Calculations on a F_i-Au_Si pair in diamond cubic Si (#227) (charge 0, spin 1, about Cs symmetry, nucleus: Si with 4 Si at 2.34 to 2.36 Å, 3.73 Å from the atom with the most spin, mean of 2 alike) with r2SCAN on HSE06 geometries (remark: the ground state is unsure) yield a net spin on the atom (in its Voronoi cell) of 0.041 electrons.
Calculations on N on O's site in HfO2 (Pca21) (charge 0, spin 1/2, on the O site with 3 Hf at a mean 2.10 Å, about C1 symmetry, nucleus: Hf with 6 O at 2.04 to 2.23 Å and 1 N at 2.18 Å, 2.18 Å from the atom with the most spin) with PBEsol on HSE06 geometries (remark: the electron may be partly the host's own) yield a net spin on the atom (in its Voronoi cell) of -0.004 electrons.
Calculations on a Va_C-P_Si pair in 4H-CSi (4H polytype, charge 0, spin 1/2, on the quasi-cubic site of C and the quasi-cubic site of Si, about Cs symmetry, nucleus: P with 3 C at 1.85 to 1.86 Å, part of the defect, 3.13 Å from the atom with the most spin) with PBEsol on HSE06 geometries yield a net spin on the atom (in its Voronoi cell) of 0.031 electrons.